Task: estimate the r2SCAN meta-GGA result for Ru2ZnB (Cmcm).
Answer: Bader volume averaged over Ru sites 14.6 Å3, Bader volume averaged over Zn sites 10.9 Å3 and Bader volume averaged over B sites 6.9 Å3

Q: What does r²SCAN+U give for KPu2F6 (I4/mmm)?
A: The Bader volume averaged over K sites is 18.4 Å3, the Bader volume averaged over Pu sites is 20.1 Å3 and the Bader volume averaged over F sites is 15.1 Å3.

Task: estimate the r2SCAN meta-GGA result for SrAuIn (Pnma).
Answer: Bader volume averaged over Sr sites 19.9 Å3, Bader volume averaged over Au sites 32.7 Å3 and Bader volume averaged over In sites 26.2 Å3

Q: What does r²SCAN+rVV10 give for CsCuHgCl4 (P21/m)?
A: The Bader volume averaged over Cs sites is 36.8 Å3, the Bader volume averaged over Cu sites is 11.9 Å3, the Bader volume averaged over Hg sites is 21.8 Å3 and the Bader volume averaged over Cl sites is 28.7 Å3.

Task: estimate the r2SCAN meta-GGA result for CaYCuS3 (Pnma).
Answer: Bader volume averaged over Ca sites 13.3 Å3, Bader volume averaged over Y sites 14.5 Å3, Bader volume averaged over Cu sites 12.9 Å3 and Bader volume averaged over S sites 26.1 Å3

Task: estimate the r2SCAN meta-GGA result for Rb4AgCd3F12 (Im-3m).
Answer: Bader volume averaged over Rb sites 25.6 Å3, Bader volume averaged over Ag sites 14.5 Å3, Bader volume averaged over Cd sites 13.7 Å3 and Bader volume averaged over F sites 15.4 Å3

Q: What does r2SCAN meta-GGA give for Sr2RhH7 (C2/c)?
A: The Bader volume averaged over Sr sites is 18.9 Å3, the Bader volume averaged over Rh sites is 17.4 Å3 and the Bader volume averaged over H sites is 9.3 Å3.

Q: What does r2SCAN meta-GGA give for RaSrInSbO6 (F-43m)?
A: The Bader volume averaged over Ra sites is 23.6 Å3, the Bader volume averaged over Sr sites is 17.5 Å3, the Bader volume averaged over In sites is 10.9 Å3, the Bader volume averaged over Sb sites is 8.6 Å3 and the Bader volume averaged over O sites is 13.5 Å3.

Task: estimate the r²SCAN+rVV10 result for BiBr2Cl (C2/m).
Answer: Bader volume averaged over Bi sites 21.3 Å3, Bader volume averaged over Br sites 39.0 Å3 and Bader volume averaged over Cl sites 34.5 Å3

Task: estimate the r²SCAN+U result for CuNiP2O7 (P-1).
Answer: Bader volume averaged over Cu sites 10.2 Å3, Bader volume averaged over Ni sites 9.1 Å3, Bader volume averaged over P sites 2.7 Å3 and Bader volume averaged over O sites 13.2 Å3

Q: What does r2SCAN meta-GGA give for Sr2IrPt3Ge4 (P-4m2)?
A: The Bader volume averaged over Sr sites is 17.2 Å3, the Bader volume averaged over Ir sites is 22.5 Å3, the Bader volume averaged over Pt sites is 23.8 Å3 and the Bader volume averaged over Ge sites is 16.0 Å3.

Q: What does r2SCAN meta-GGA give for SrGaOsO5 (C2/c)?
A: The Bader volume averaged over Sr sites is 16.5 Å3, the Bader volume averaged over Ga sites is 8.9 Å3, the Bader volume averaged over Os sites is 10.7 Å3 and the Bader volume averaged over O sites is 13.7 Å3.